First-principles data

## Ba₂MnTeSe₂ in Pnma, No. 62, T/K = 300
r2SCAN+rVV10 results
median free path (heat carriers): 23 nm
median speed (heat carriers): 1.7 km/s
median lifetime (heat carriers): 14 ps

## FeGaTeO6 in P-31c, at 300 K
r2SCAN+U results
median free path (heat carriers): 44 nm
median speed (heat carriers): 3.6 km/s
median lifetime (heat carriers): 9.9 ps

## YScCF₂ in P3m1, No. 156, T/K = 300
r2SCAN results
median free path (heat carriers): 15 nm
median speed (heat carriers): 3.7 km/s
median lifetime (heat carriers): 3.6 ps

## SrAlTaO5 in C2/c, at 300 K
r2SCAN results
median free path (heat carriers): 20 nm
median speed (heat carriers): 3.1 km/s
median lifetime (heat carriers): 5.9 ps

## CoAsO₄ in I4₁md, No. 109, T/K = 600
r2SCAN+U results
median free path (heat carriers): 27 nm
median speed (heat carriers): 5.0 km/s
median lifetime (heat carriers): 5.4 ps

## shcherbinaite (vanadia), T/K = 600
r2SCAN+rVV10 results
median free path (heat carriers): 5.0 nm
median speed (heat carriers): 3.3 km/s
median lifetime (heat carriers): 1.6 ps

## K₆MnSe₄ in P6₃mc, No. 186, T/K = 300
r2SCAN+rVV10 results
median free path (heat carriers): 17 nm
median speed (heat carriers): 1.7 km/s
median lifetime (heat carriers): 10 ps

## face-centered cubic metallic rhodium, T/K = 300
r2SCAN results
median free path (heat carriers): 44 nm
median speed (heat carriers): 2.3 km/s
median lifetime (heat carriers): 15 ps

## ordered CrTeBr₀.₅Cl₀.₅ in Pmm2, No. 25, T/K = 300
r2SCAN+rVV10 results
median free path (heat carriers): 42 nm
median speed (heat carriers): 1.9 km/s
median lifetime (heat carriers): 19 ps

## BiSiF₇ in P2₁, No. 4, T/K = 300
r2SCAN results
median free path (heat carriers): 5.4 nm
median speed (heat carriers): 2.1 km/s
median lifetime (heat carriers): 2.7 ps

## Cu3Au-type VIr₃, T/K = 600
r2SCAN results
median free path (heat carriers): 5.9 nm
median speed (heat carriers): 2.2 km/s
median lifetime (heat carriers): 3.4 ps

## CaMn₂SnO₆ in R3, No. 146, T/K = 300
r2SCAN+U results
median free path (heat carriers): 48 nm
median speed (heat carriers): 3.5 km/s
median lifetime (heat carriers): 11 ps

## In₃AsP₂ in Cc, No. 9, T/K = 600
r2SCAN+rVV10 results
median free path (heat carriers): 290 nm
median speed (heat carriers): 2.4 km/s
median lifetime (heat carriers): 120 ps

## Gd₃CdAlS₇ in P6₃, No. 173, T/K = 600
r2SCAN results
median free path (heat carriers): 16 nm
median speed (heat carriers): 2.1 km/s
median lifetime (heat carriers): 6.3 ps

## K₂CuAs in Cmcm, No. 63, T/K = 300
r2SCAN+rVV10 results
median free path (heat carriers): 12 nm
median speed (heat carriers): 2.1 km/s
median lifetime (heat carriers): 5.1 ps

## Ba₃YIrO₆ in R3̄c, No. 167, T/K = 600
r2SCAN results
median free path (heat carriers): 13 nm
median speed (heat carriers): 2.5 km/s
median lifetime (heat carriers): 5.3 ps